rhombohedral BiAlO3 (R3c) (-2.25% biaxial strain in the (0001) plane, other dimensions held) was studied in HSE06@PBE, where its calculated lowest direct band-gap energy E_dir equals 3.973 eV.